We ran rigid-ion Morse (force field) on nickel metasilicate (NiSiO<sub>3</sub>) (space group R-3) (-2.25% uniaxial strain along [0001]) and found that its lowest zone-centre optic mode frequency (negative when imaginary) is 177.7 1/cm.